DFT results

1. Pt12GaSn3 (space group P4/mmm), Au substituting for Pt (site 2 of 5), 1 in 24: TM (remark: doubtful: it includes the strain energy of another functional's geometry) ΔE_sub 0.70 eV
2. SrCaPb2Te4 (space group P2/m), Al on the Pb site (AlPb) (site 1 of 2), substitution level 1/8: r2SCAN ΔE_sub 1.58 eV
3. Pb7S2Te5 (space group P-1), Ge on the Pb site (GePb) (next to 3 S and 3 Te), substitution level 1/14: PBEsol ΔE_sub 0.83 eV
4. Mo5Si3 (space group C2/c), Au on the Mo site (AuMo) (6-fold site), substitution level 1/20: r2SCAN ΔE_sub 2.39 eV